DFT results

According to r2SCAN on r2SCAN+rVV10 geometries, a surface Cu atom (bonded to 8 Cu, and to O of the adsorbate; 0.1 Å above the adsorbate-free surface's top heavy atom; one of 4 alike) beside intact adsorbed O3 on adsorbate-free Cu(100) (surface coverage 0.99 nm⁻²) (remark: at best metastable, as a reacted form is lower) has a Bader atomic charge q(Cu) in the electronic ground state of 0.23 e and a Cu Bader charge (core-hole state, incl. hole charge) of 0.71 e.

According to r2SCAN meta-GGA, Cu diffusing by the vacancy mechanism in Mo3Si in Pm-3n (substituting for Mo, as a complex with a vacant Mo site) has a Bader charge of Cu in the lowest-energy configuration of -0.02 e, a magnetic moment of the copper atom in the minimum-energy configuration of 0 μ_B, a relaxation volume in the lowest-energy state of -7.5 Å3, a nearest copper-silicon separation in the lowest-energy state of 2.52 Å and a nearest copper-molybdenum separation in the lowest-energy state of 2.76 Å.

At the r2SCAN meta-GGA level, Cu migration by the vacancy mechanism in IrAl in Pm-3m (on Al's site, paired with a vacancy of Al) shows a QTAIM (Bader) net atomic charge of Cu at the saddle point of 0.29 e, a transition-state copper magnetic moment of 0 μ_B, a transition-state relaxation volume of -1.0 Å3, a closest Cu-Ir contact in the saddle-point configuration of 2.60 Å and a closest Cu-Al contact in the saddle-point configuration of 2.93 Å.